r²SCAN gives an O atom (bonded to 1 In and 2 Zn; 3.99 Å from the defect) at interstitial H (charge +1; as a hydroxyl; nearest metals Ga at 2.4 Å, Zn at 2.7 Å, Zn at 2.9 Å, Zn at 2.9 Å and Ga at 3.1 Å) in InGaZnO₄ in a low-density amorphous state at 5.24 g/cm³ (remark: not checked against measurements; a learned potential made the glass; without the cell's charged background, about 0.2 eV higher per unit of positive charge; with the core hole its sign may differ) an initial-state O 1s binding-energy shift (relative to its element's mean in the defect-free film) of -0.41 eV and an initial-state O 1s binding-energy shift (relative to the same atom without the defect) of 0.17 eV. optB88-vdW//rev-vdW-DF2 predicts that *CH₂CHC(O)CHC → *CHCHC(O)CHC + *H over Ru(0001) (remark: the same calculation in rev-vdW-DF2 missed its lab check) has an activation barrier from the adsorbed reactant of 0.53 eV. transition-state theory on optB88-vdW//r2SCAN+rVV10 predicts that the reaction O-H* + GeH4 → O-GeH3* + H2 on methylated a-SiO₂ (SiOCH model) with 2.8 Si-CH₃ and 1.4 OH per nm² (in-plane cell area 1.45 nm², pressure of the gas 10 Pa) (remark: r2SCAN+rVV10 missed its lab check on sticking probabilities; one patch of a glass that a learned potential made; the slab may have a lower form) has a Arrhenius activation energy of the reaction from the adsorbed state (250 °C) of 1.87 eV, a log10 of the rate constant of the reaction from the adsorbed state in s⁻¹ (250 °C) of -6.7, a log10 of the reverse rate constant in s⁻¹ (250 °C) of -9.4 and a log10 of the reaction probability per collision (250 °C) of -17.6. HSE gives the C_O defect in polar orthorhombic zirconium dioxide (site 4a, first shell 3 × Zr and 1 × O at 2.23 Å on average, μ_i = μ_i(elemental)) (remark: not checked against measurements) a formation energy with Fermi level at valence band top (charge -2) of 15.14 eV. HSE predicts that a Si vacancy near the interface of SiO2 on the polar faces of 4H-SiC (model 4) (3.8 Å into the 4H-SiC from interface 2, the C face, (000-1), of 4H-SiC against SiO2, at a site bonded to 4 C) (remark: one site in one model; the defect moves or rebonds away from this site; this method missed its lab check) has a transition level above valence band of amorphous SiO2 (+1/0) of 4.52 eV, a transition level below conduction band of amorphous SiO2 (+1/0) of 2.95 eV, a transition level above valence band of 4H-SiC (0/-1) of 2.07 eV, a transition level below conduction band of 4H-SiC (0/-1) of 1.07 eV, a transition level above valence band of amorphous SiO2 (0/-1) of 4.59 eV and a transition level below conduction band of amorphous SiO2 (0/-1) of 2.89 eV. PBEsol on HSE06 geometries gives interstitial C in diamond cubic Si (Fd-3m) (charge -1, spin 1/2, about Cs symmetry, nucleus: C with 3 Si at 1.76 to 1.81 Å, part of the defect, 1.76 Å from the atom with the most spin) (remark: rough, as it's sensitive to the k-mesh) an isotropic ¹³C hyperfine coupling a of 2.73 MHz and an axial ¹³C hyperfine coupling b (A∥ = a + 2b) of 1.14 MHz. r2SCAN+rVV10 gives a surface Al atom (bonded to 3 O, and to F of the adsorbate; 0.3 Å above the adsorbate-free surface's top heavy atom) beside reacted WF6 (split into F4W (on Al and O) and 2 × F (on Al)) on pristine (0001) facet of α-phase Al₂O₃ (surface coverage 0.73 nm⁻²) (remark: other products may be lower) a shortest bond length Al-O of 1.69 Å, a longest bond length Al-O of 1.83 Å and a bond length Al-F (to the adsorbate) of 1.74 Å. HSE06-D3(BJ)//r2SCAN+rVV10 predicts that MoO2Cl2 adsorbed on a full inhibitor layer of (dimethylamino)trimethylsilane (bound by SiMe3(NMe2) + H* → SiC3H9* + C2H7N; 2.5 per nm²), less one molecule per cell, on amorphous HfO2 with 6.7 OH per nm² (1.19 nm² cell) (remark: not checked against measurements; one patch of a glass that a learned potential made) has a molecular adsorption energy (negative if bound) of -1.74 eV. DD-r2SCAN gives the Si_N-V_N complex in β-silicon nitride (N sites with 3 Si ligands, mean bond length 1.73 Å, and 3 Si ligands, mean bond length 1.74 Å, net spin moment 1 μB when the charge is +1 and 0 μB when it is 0, metastable geometry at charge +1) (remark: such values missed their lab check) a relaxation energy (charge +1, from the geometry of charge 0) of 0.92 eV, a Huang Rhys factor (charge +1, from the geometry of charge 0) of 18, an effective phonon energy (charge +1, along the +1/0 configuration coordinate) of 43 meV, a relaxation energy (charge 0, from the geometry of charge +1) of 1.09 eV, a Huang Rhys factor (charge 0, from the geometry of charge +1) of 19 and an effective phonon energy (charge 0, along the +1/0 configuration coordinate) of 52 meV. HSE06 on r2SCAN geometries gives a Ga atom (bonded to 4 O at 1.83 to 1.91 Å) in amorphous In-Ga-Zn oxide (In:Ga:Zn = 5:1:6) (defect-free, quenched sample 1) (remark: such values missed their lab check; a learned potential made the glass) a quadrupole coupling C_Q of ⁷¹Ga of 19.2 MHz. harmonic transition-state theory on rev-vdW-DF2 gives the reaction H2O* + F* → HF* + OH* on Mo(111) (remark: this method missed its lab check on barriers) a log10 of the backward rate constant in s⁻¹ (300 °C, per site at unit coverages) of 11.2. ωB97M-V/SMD//B3LYP-D4 gives the first intermediate in the aqueous cleavage of the Si-Si bond of Si(OSiH3)(SiH3)2-SiH3 (a cluster model of silicon under its native oxide) by water (3 further explicit waters, in pure water, associative path; at this point: adduct) a Si-Si Wiberg bond order (bond to the leaving group) of 0.95, an intrinsic atomic orbital charge on the central Si of 0.55 e and an intrinsic atomic orbital charge on the leaving Si of 0.35 e.